amorphous Hf0.8Si0.2O1.71N0.19 on a GaN substrate
functional: r2SCAN with hybrid band edges
remark: a learned potential made the glass; this method failed a lab check: barrier for electrons
conduction band offset (CBO, Hf0.8Si0.2O1.71N0.19 minus GaN): 1.948 eV